DFT results

Q: What does DFT (r2SCAN) give for La2ZnO4 (P42/ncm)?
A: The volume is 14.1 Å³ per atom.

Task: estimate the hybrid DFT (HSE06) result for Mg3Ta2O8 (#15).
Answer: volume 12.4 Å³ per atom